Calculated properties

We ran BEEF-vdW on rev-vdW-DF2 geometries on an ordered monolayer of the phosphonic acid C11H23O3P (R-PO(OH)2 → RPO3H* + ½ H2, R = undec-10-enyl) on clean TiN(100) (molecular coverage 4.48 nm⁻², 2 per periodic cell) (remark: not checked against measurements) and found that its average reaction energy per adsorbate (uncoated surface and gas as reference, negative = favourable) is -3.04 eV and its work function of the unfunctionalized surface is 3.14 eV.

We ran LAK on r²SCAN geometries on an O atom (bonded to 1 Ga and 3 Zn; 2.64 Å from the defect) at an O vacancy with one H 2.3 Å away (charge -1; as H on metal; the missing O was bonded to 2 Ga and 1 Zn; the metals nearest to the vacant site are Ga at 1.6 Å, Ga at 1.8 Å, Zn at 2.5 Å, Zn at 2.9 Å and Zn at 3.3 Å) in a-GaZnO (Ga:Zn = 1:5) (remark: such values missed their lab check; a learned potential made the glass; metals trap two of the electrons, and in HSE06 such forms are almost never as stable as charge +1) and found that its ¹⁷O quadrupole coupling C_Q (eQV_zz/h) is -0.71 MHz.

We ran r²SCAN on HSE06 geometries on hafnium-site tantalum (Ta_{Hf}) in HfO2 [Pca2_1] (charge -2, spin 1/2, about C1 symmetry, nucleus: Hf with 7 O at 2.07 to 2.21 Å, 3.51 Å from the atom with the most spin) (remark: this charge is never the stable one; the electron may be partly the host's own) and found that its N↑ − N↓ in the atom's Voronoi cell is 0.005 electrons.

When an O atom (bonded to 1 In and 3 Zn; 2.98 Å from the defect) at interstitial H (charge -1; as H on metal; nearest metals Zn at 1.7 Å, In at 2.1 Å, In at 2.2 Å, In at 3.0 Å and In at 3.0 Å) in a-InZnO (In:Zn = 2:1) is calculated with HSE06 on r²SCAN geometries (remark: such values missed their lab check; a learned potential made the glass; usually not the lowest form at this charge), the ¹⁷O quadrupole coupling C_Q (eQV_zz/h) is 2.79 MHz.